Computed values

With HSE06 hybrid DFT, we obtain for trigonal Al6SbP2As3 (No. 157) (remark: doubtful: it includes the strain energy of another functional's geometry) a mixing energy relative to Al2PAs and Al2SbAs in the P3m1 structure of -4.419 meV per atom.